crystal	system	functional	remark	result
N_O defect in a-In-Ga-O (In/Ga = 2/1)	charge -1, as a nitride ion, with N bonded to In at 2.12 Å, In at 2.13 Å, In at 2.14 Å, In at 2.16 Å	r2SCAN meta-GGA	a learned potential made the glass	highest harmonic LVM wavenumber of the defect in a rigid host 640 cm⁻¹; atoms-in-molecules (AIM) charge on that nitrogen atom -1.51 e
amorphous multicomponent oxide with In, Ga and Zn cations in a mole ratio of 4:1:1	O atom (bonded to 3 In; 2.92 Å from the defect) at interstitial H (charge -1; as H on metal; nearest metals Zn at 1.7 Å, In at 2.1 Å, Ga at 2.2 Å, In at 3.2 Å and In at 3.7 Å)	r2SCAN meta-GGA	not checked against measurements; a learned potential made the glass; usually not the lowest form at this charge; includes a lasting rearrangement of the glass; without the cell's charged background, about 0.2 eV higher per unit of positive charge; with the core hole its sign may differ	O 1s binding energy shift in the initial-state approximation, relative to the O mean in the pristine film 0.10 eV; defect-induced initial-state shift in the O 1s binding energy of the same atom 0.22 eV
reaction of the HF2⁻ anion with Ge(OH)2F–OGe(OH)3 (model compound for GeO2) that cleaves the Ge–O linkage in water	3 additional explicit water molecules, 1 M etchant, associative mechanism	ωB97M-V/C-PCM//B3LYP-D4	this method missed its lab check; the change with temperature is unreliable	log₁₀(k_TST/s⁻¹) per bond (80 °C, [etchant] = 1 M) 6.6
amorphous HfO2 capacitor with TiN(001) electrodes and 5.2 excess O atoms per nm²	Ti atom (bonded to 6 N at 2.11 to 2.15 Å; 4.3 Å into the electrode from the electrode's outer plane) in a stack	r2SCAN meta-GGA	one small model of the interface; the stack has a lower, rebuilt form	ground-state net Bader charge on the titanium atom 1.82 e
aqueous cleavage of the Si-O bond of SiF3-OSi(CH3)3 (a cluster model of a silylated oxide or low-k film) by HF with H3O⁺	reactants plus 3 explicit H2O, preformed etchant complex conc. 1 M, associative mechanism	PBE0-D3(BJ)/SMD//B3LYP-D4	this method missed its lab check; the change with temperature is unreliable	per-bond log10 TST rate (rate in s⁻¹) for 1 M preassociated etchant at T = 80 °C 2.3
MoOF2(OH)2⁻ (aq)	trigonal bipyramidal, doublet	B3LYP-D4/C-PCM with 12 explicit outer waters	-	av. Mo–F bond distance 1.986 Å; Mo–oxo bond length (avg.) 1.688 Å; mean bond length ⟨Mo–OH⟩ 1.934 Å; number of H-bonds donated by the solute to the outer waters 2; number of hydrogen bonds accepted from outer-sphere water molecules 5
the reaction cyclo[C(CCH2)CCHCHCH]* → cyclo[C(CCH)CCHCHCH]* + H* on Ni/Si-terminated NiSi(111)	-	optB88-vdW//rev-vdW-DF2	not checked against measurements	ΔE of reaction with adsorbates at infinite separation -0.38 eV
single Cu adatom on Cu(111) with 25% of the surface-layer atoms replaced by W	-	RPBE	the same calculation in r2SCAN+rVV10 missed its lab check on metal adatoms; the added element's arrangement is assumed	adatom adsorption energy, E_ads = E(slab+atom) − E(slab) − E(atom) -2.530 eV
N at the Σ7 (321)[-111] symmetric tilt grain boundary in bcc Mo	most stable solute configuration, Γ = 1/0.93 atoms/nm²	r2SCAN meta-GGA	-	shortest N–Mo interatomic distance involving the solute 2.04 Å; Bader charge of solute N -1.56 e; atomic volume of the N solute (Voronoi) 9.3 Å³
the gas-phase dissociative ionization e⁻ + AlF2(NH2) → AlF2 + NH2⁺ + 2 e⁻	-	r2SCAN-D4//ωB97X-D3(BJ)	not checked against measurements	thermochemical threshold Eth(0 K) 15.43 eV
elementary step cyclo[C(CH3)CH2CH2CH2CH2]* → cyclo[C(CH3)CH2CH2CH2CH]* + H* on the Ir(111) surface	-	RPBE//rev-vdW-DF2	not checked against measurements	ΔE of reaction with adsorbates at infinite separation -0.34 eV
non-crystalline In-Zn oxide of metal composition In:Zn = 1:1	Zn atom (bonded to 4 O; 2.66 Å from the defect) at interstitial H (charge -1; as H on metal; nearest metals Zn at 1.6 Å, In at 1.9 Å, Zn at 2.4 Å, Zn at 2.7 Å and In at 2.8 Å)	r2SCAN meta-GGA	not checked against measurements; a learned potential made the glass; usually not the lowest form at this charge; without the cell's charged background, about 0.2 eV higher per unit of positive charge; with the core hole its sign may differ	Zn 1s binding energy shift in the initial-state approximation, relative to the Zn mean in the pristine film 0.15 eV; defect-induced initial-state shift in the Zn 1s binding energy of the same atom 0.21 eV
amorphous multicomponent oxide with In, Ga and Zn cations in a mole ratio of 1:4:1	In atom (bonded to 5 O at 2.03 to 2.27 Å) (the higher in coupling of 2 such), non-defective cell, melt-quench realization 2	HSE06 on r2SCAN geometries	such values missed their lab check, which had only other elements; a learned potential made the glass	C_Q (e²qQ/h) of ¹¹⁵In -283 MHz
clean Ru(0001) surface	reaction Hf(NMe2)4 → C8H23HfN4* + H* (by C-H scission; Hf(NMe2)4 = tetrakis(dimethylamido)hafnium) at a full inhibitor layer of thiophene (bound by thiophene → C4H4S*; 2.5 per nm²), 1.57 nm² periodic slab, gas held at 10 Pa	transition-state theory on r2SCAN+rVV10	not checked against measurements; with estimated vibrations	Arrhenius activation energy for reaction from the adsorbed state (250 °C) 0.48 eV; log10 A (s⁻¹), reaction from the adsorbed state, 250 °C 13.1; base-10 logarithm of the unimolecular rate constant from the adsorbed state in s⁻¹ at 250 °C 8.5; log10 of the rate constant of the reverse reaction in s⁻¹ at 250 °C 11.1; log10 of the probability of reaction per gas-surface collision at 250 °C -4.3
splitting of CH2CN* into CH2* and CN* on the NiSi2(111) surface with silicon as the outermost layer	-	rev-vdW-DF2	this method missed its lab check	activation energy (Ea) relative to the adsorbed reactant state 1.65 eV
gas-phase reaction GaH2(OiPr) → GaH2(OH) + propene	-	ωB97M-V//PBE0-D3(BJ)	not checked against measurements	Δ‡H at 298 K (one step) 257.1 kJ/mol; GTS − G_reactants at 298 K and 1 bar, single step 254 kJ/mol; GTS − G_reactants at 500 K and 1 bar, single step 252 kJ/mol; GTS − G_reactants at 700 K and 1 bar, single step 250 kJ/mol